DFT results

- LuBiAl2O6 [No. 123], at 5 GPa: DFT-PBE (remark: without LO-TO splitting) top zone-centre optical mode 804 cm^-1
- Mn2Ni4InGa [R-3m], -2.4% uniaxial strain along [1-100]: PET-OMat-S (machine-learned potential) average volume per atom 13 Å3/atom
- LaLuO3 [No. 12], +1% uniaxial strain along [100]: MACE-MPA-0+D3(BJ) (machine-learned potential) strain energy per atom 0.508 meV per atom, σ_uniaxial (tensile > 0) 1.125 GPa
- RuCo2Si6 [No. 164], -1.5% uniaxial strain along [0001]: DFT-PBEsol a-axis length 3.791 angstrom, c 9.510 angstrom, volumetric mass density 5.435 g cm⁻³, mean NN distance 2.282 angstrom, smallest first-neighbour distance of ruthenium 2.416 angstrom, d_max from Ru to its first coordination shell 2.491 angstrom
- BaSnO2Se [No. 123]: MACE-MPA-0 (machine-learned potential) average volume per atom 21 Å3/atom
- YSc2N3 [Cmcm], -2.25% uniaxial strain along [010], other dimensions held: DFT-r2SCAN hole effective mass (harmonic mean over directions) 0.359 m0, strain energy per atom 5.013 meV per atom, σ_uniaxial (tensile > 0) -4.917 GPa
- Ta4C3Si [No. 194]: DFT-PBE DOS within ~0.4 eV of EF 0.366 states/eV per atom
- ordered AlAs0.75Sb0.25 [No. 160], at 2 GPa: DFT-r2SCAN average volume per atom 24 Å3/atom